Computed values

Task: estimate the PBEsol ΔSCF on HSE06 geometries result for an O atom (bonded to 2 Si at 1.65 Å with an angle of 127°; 2.5 Å from the defect's centre; 1.4 Å into the Si0.5Ge0.5 from the interface) at interstitial H (charge 0; spin moment 1 μB; 0.6 Å into the amorphous SiO2 from the interface) in a stack of SiO₂ on Si₀.₅Ge₀.₅(001) biaxially strained to the Si lattice constant (remark: atoms' shifts narrowly missed their lab check; one small model of the interface; the alloy is an ordered stand-in; includes a wider rearrangement of the stack).
Answer: contribution of initial-state effects to the oxygen 1s XPS shift compared with the same atom without the defect 0.38 eV and screening part of the defect-induced O 1s core-level shift (same atom, with vs. without the defect) -0.11 eV

Q: What does r²SCAN ΔSCF on r²SCAN+rVV10 geometries give for an O atom (in C4H10AlO; bonded to C and Al, and to La of the surface; accepting 2 H bonds from O) of the adsorbed product of the step O-H* + AlMe2(OiPr) → O-AlMe(OiPr)* + CH4 on hydroxylated hexagonal La2O3(0001), with 10.0 OH per nm² (coverage 0.83 per nm²) (remark: its lab check passed, but had no case like this; one of several forms of this termination; the surface is metastable, as it has a lower form; the substrate's O line converged slowly; the product may have lower forms)?
A: The initial-state contribution to the O 1s core-level shift relative to the substrate peak is 1.50 eV.

Q: What does r²SCAN ΔSCF on r²SCAN+rVV10 geometries give for an O atom (bonded to Mo, and to Ti of the surface) of intact adsorbed MoOCl4 on clean TiN(100) (coverage 0.86 × 10¹⁴ cm⁻²) (remark: not checked against measurements; partly dissociated, with a bond stretched by over 18%; may be in another magnetic state)?
A: The O 1s BE shift, initial-state part (adsorbate-free surface WF added, reference: O bonded to Mo in gas-phase MoOCl₄) is -4.43 eV.

Q: What does r²SCAN ΔSCF give for N on O's site next to Sr on Zr's site in monoclinic ZrO2 (P21/c) (charge +3, on the O site with 3 Zr at 2.05 to 2.16 Å, atom: O with 1 N at 1.27 Å, 2 Zr at 2.27 to 2.60 Å and 1 Sr at 2.41 Å, 1.3 Å from the defect) (remark: such values missed their lab check)?
A: The initial-state contribution to the O 1s core-level shift relative to the same site in the perfect crystal is 4.50 eV.

Task: estimate the r²SCAN ΔSCF on r²SCAN+rVV10 geometries result for an O atom (in HO3; bonded to O, and to Ge of the surface) of reacted O3 (turned into HO3 (with H from the slab, on Ge)) on H-covered Ge(100)-p(2×1) with all dimers doubly occupied (one H per dimer Ge) (coverage 0.78 × 10¹⁴ cm⁻²) (remark: not checked against measurements; other products may be lower).
Answer: initial-state component of the O 1s binding-energy shift with respect to O bonded to one other O in the free O₃ molecule -1.98 eV

Task: estimate the r²SCAN ΔSCF result for Mg on Sc's site next to Mg on Sc's site in cubic Sc2O3 (Ia-3) (charge 0, on the Sc site with 6 O at 2.08 to 2.16 Å and the Sc site with 6 O at 2.12 Å, atom: O with 1 O at 1.53 Å, 2 Mg at 2.04 to 2.34 Å and 1 Sc at 2.29 Å, 2.0 Å from the defect) (remark: such values missed their lab check).
Answer: initial-state O 1s binding-energy shift with respect to the pristine crystal 2.13 eV

Q: What does r²SCAN ΔSCF on r²SCAN+rVV10 geometries give for an O atom (in C4H12NO3Si; bonded to 2 O; accepting an H bond from O) of the adsorbed product of the step O-SiH2(NEt2)* + O3 → O-SiH2(NEtCHMe-OOOH)* (earlier: SiH2(NEt2)2 binds at O-H and loses NEt2 as HNEt2) on α-cristobalite SiO₂ (101) with silanol number α_OH = 4.9 nm⁻² (single silanols) (coverage 0.61 × 10¹⁴ cm⁻²) (remark: its lab check passed, but had no case like this; the product may have lower forms)?
A: The initial-state contribution to the O 1s core-level shift relative to the substrate peak is 3.38 eV.

Task: estimate the r²SCAN ΔSCF on r²SCAN+rVV10 geometries result for an O atom (bonded to H and C) of intact adsorbed HCOOH on clean Cu₂O(111) (coverage 0.81 × 10¹⁴ cm⁻²) (remark: its lab check passed, but had no case like this; another termination may be more stable; the surface is metastable, as it has a lower form; partly dissociated, with a bond stretched by over 18%; includes a rearrangement of the slab).
Answer: initial-state contribution to the O 1s core-level shift relative to the substrate peak 0.20 eV

Q: What does r²SCAN ΔSCF on r²SCAN+rVV10 geometries give for an O atom (in C5CrO5; bonded to C; O-C 1.14 Å; one of 2 alike) of the adsorbed product of the step Cr(CO)6 → Cr(CO)5* + CO on OH-terminated m-HfO₂(1̄11) (terminal OH: 2.3 nm⁻², bridging OH: 2.3 nm⁻²) (coverage 0.76 × 10¹⁴ cm⁻²) (remark: not checked against measurements; the product may have lower forms)?
A: The O 1s CLS in the initial-state approximation, relative to O bonded to C in isolated Cr(CO)₆ molecules is -0.06 eV.

Q: What does r²SCAN ΔSCF on r²SCAN+rVV10 geometries give for an O atom (in a molecule with no bond to the surface; bonded to C; accepting 2 H bonds from O) of intact adsorbed benzaldehyde on hydroxylated α-Al2O3(0001), with 15.3 bridging OH per nm² (coverage 0.73 per nm²) (remark: not checked against measurements)?
A: The initial-state part of the O 1s shift (relative to O bonded to C in gaseous benzaldehyde) is 0.01 eV.

Q: What does r²SCAN ΔSCF on r²SCAN+rVV10 geometries give for an O atom (bonded to H and O, and to Ga of the surface) of intact adsorbed H2O2 on clean GaAs(110) (coverage 0.74 × 10¹⁴ cm⁻²) (remark: not checked against measurements; at best metastable, as a reacted form is lower)?
A: The O 1s initial-state CLS relative to the O bonded to H and O in the free H₂O₂ molecule is 1.65 eV.